| formula | case | method | remark | result |
|---|---|---|---|---|
| α-cristobalite SiO2(101) with 4.9 single silanols per nm² | etch step (*O)3SiF + HF(g) → (*O)2SiF2 + *OH (HF breaking the Si-O back bond; biaxially strained by -2%), 1.57 nm² cell | HSE06-D3(BJ)//r2SCAN+rVV10 | - | theoretical thin-slab energy gap before the reaction step, taking surface states into account 7.83 eV; HOMO level of the slab before the etch step (E_vac = 0) -9.20 eV; lowest unoccupied orbital energy of the initial slab on the absolute vacuum scale -1.37 eV; theoretical Eg of the thin slab at the TS, surface states included 7.61 eV; theoretical gap between the highest occupied and lowest unoccupied levels of the thin slab with adsorbed products, including surface states 7.92 eV |
| amorphous Si3N4 terminated with 4.3 F atoms and 4.3 NH groups per nm² | etch step (*N)2SiF2 + F2(g) → (*N)SiF3 + *NF (F2 breaking the Si-N back bond; once the site has reacted with 1 HF), at the Si that starts bonded to F at 1.58, F at 1.58, N at 1.72 and N at 1.74 Å, whose 1.74 Å bond breaks, 1.16 nm² cell | r2SCAN+rVV10 | one patch of a glass that a learned potential made; one site of one small amorphous model; the surface is metastable, as it has a lower form | theoretical thin-slab energy gap before the reaction step, taking surface states into account 4.18 eV |
| (2×1) dimer reconstruction of silicon (100) bearing one chemisorbed hydrogen atom on each dimer atom | reaction Si-H* + SiH3(NiPr2) → Si-NiPr2* + SiH4 (ligand's swap with surface hydrogen), 1.18 nm² cell | HSE06-D3(BJ)//r2SCAN+rVV10 | its k-points omit Γ, so the gap may be too wide | theoretical E_LUMO − E_HOMO of the thin slab before the step (surface states counted) 2.12 eV; E_HOMO (slab, vs. vacuum, before reaction) -5.50 eV; position of the initial slab's lowest empty electronic state relative to E_vac -3.38 eV; theoretical thin-slab Eg at the TS including surface states 2.11 eV; theoretical energy gap of the reacted thin slab including surface states once any gaseous product has left 2.06 eV; highest occupied level of the slab relative to the vacuum level after the reaction and removal of any gaseous product -4.98 eV |
| (2×1) Ge(100) with one hydrogen atom chemisorbed on each atom of the surface dimers | etch step (*Ge)2(*GeH)Ge(OH) + H2O(g) + H2O(g) → (*Ge)(*GeH)Ge(OH)2 + *GeH + H2O(g) (H2O breaking the Ge-Ge back bond, with a second H2O as the proton's relay), 1.28 nm² cell | HSE06-D3(BJ)//r2SCAN+rVV10 | its k-points omit Γ, so the gap may be too wide | theoretical thin-slab energy gap before the reaction step, taking surface states into account 1.75 eV; HOMO level of the slab before the etch step (E_vac = 0) -5.12 eV; lowest unoccupied orbital energy of the initial slab on the absolute vacuum scale -3.37 eV; theoretical Eg of the thin slab at the TS, surface states included 1.63 eV; theoretical thin-slab E_gap incl. surface states after reaction and desorption of any volatile product 1.75 eV; highest occupied energy level of the slab relative to vacuum after the reaction step and removal of any gaseous product -5.26 eV |